Cd$_{2}$ScSbO$_{6}$ (No. 146); HSE; calculated band gap 3.6 eV
magnesium selenate (No. 63); the Bethe-Salpeter equation for an X-ray absorption spectrum (on r²SCAN's bands) (remark: at one of O's 2 sites); cross-section at the first peak of the O K edge by the Bethe-Salpeter equation 3.20 Mb
zavaritskite (bismuth oxyfluoride); r²SCAN; calculated band gap 3.8 eV [experiment: band gap = 3.4 eV]
ZrCu2Al5 (I4/mmm); r²SCAN; density 4.88 g/cm³; energy above competing phases 19 meV/atom; cohesive energy 4.30 eV/atom; states at Fermi level 0.24 per eV per atom
Hf$_{2}$Mn$_{3}$Ir (No. 194); r²SCAN (remark: the magnetic order is undecided); magnetic moment 0.0 μB/atom
Ni2GeO4 (Fd-3m); r²SCAN+DMFT at 600 K with no U on the anions, paramagnetic, at long wavelengths; long-wave refractive index by DMFT 1.999
Cu$_{2}$Al$_{2}$SeS$_{3}$ (No. 5); r²SCANh; magnetic moment 0.0 μB/atom
thorium nitride chloride (No. 129); r²SCAN; lattice thermal conductivity in its best direction at 300 K by the Boltzmann equation in r2SCAN 11.01 W/(m K)
CaBi$_{2}$O$_{4}$ (No. 12); DD-RSH-CAM with spin-orbit coupling; calculated band gap 3.7 eV
Ba$_{2}$Ag$_{2}$Te$_{3}$ (No. 12); r²SCAN+rVV10; bulk modulus 38 GPa
Mg2InSbO6 (R3); HSE; lattice thermal conductivity along a at 300 K by the Boltzmann equation in HSE06 10.34 W/(m K); lattice thermal conductivity along b at 300 K by the Boltzmann equation in HSE06 10.34 W/(m K); lattice thermal conductivity along c at 300 K by the Boltzmann equation in HSE06 11.32 W/(m K); free path beyond which half of the heat is carried at 300 K by the Boltzmann equation in HSE06 73.8 nm; mean lattice thermal conductivity with one isotope of each element at 300 K by the Boltzmann equation in HSE06 10.72 W/(m K); share of the heat-carrying phonons' scattering that is by four-phonon collisions at 300 K by the Boltzmann equation in HSE06 3.3 %
K2Zn6O7 (Pnnm), no spin; r²SCAN; formation energy -1.6 eV/atom